Computed values

transition-state theory on rev-vdW-DF2//r2SCAN+rVV10 run on amorphous SiO2 surface bearing 4.1 OH groups per nm², reaction O-H* + MoO2Cl2 → O-MoO2Cl* + HCl at a full inhibitor layer of hexamethyldisilazane (bound by SiMe3(NHSiMe3) + H* → SiC3H9* + SiC3H11N; 2.8 per nm²), lateral cell area 1.45 nm², under 10 Pa of gas (remark: not checked against measurements; one patch of a glass that a learned potential made; the slab has a lower form; with estimated vibrations) finished: log10 of the net rate per site in s⁻¹, ignoring competing reactions (250 °C) = -10.5, log10 of the net rate per site in s⁻¹, ignoring competing reactions (400 °C) = -8.4, log10 of the net rate per site in s⁻¹, ignoring competing reactions (550 °C) = -7.1